The 8 non-hydroxyl O atoms (those within 4 Å of the defect) at interstitial H (charge +1; as a hydroxyl; nearest metals In at 2.7 Å, In at 2.8 Å, Zn at 2.9 Å, In at 3.2 Å and In at 3.6 Å) in low-density amorphous structure of InGaZnO4 at 4.75 grams per cubic centimetre was studied in r2SCAN (remark: not checked against measurements; a learned potential made the glass; includes a lasting rearrangement of the glass; without the cell's charged background, about 0.2 eV higher per unit of positive charge), where its mean O 1s binding energy shift in the initial-state approximation, relative to the same atoms without the defect equals 0.14 eV.